trigonal O₆SbTeTl (P312, #149) ((0001) in-plane biaxial strain of -2%) was studied in MACE-MPA-0 (machine-learned potential), where its strain energy E_s equals 9.833 meV atom⁻¹ and its mean biaxial stress (tension positive) equals -4.635 GPa.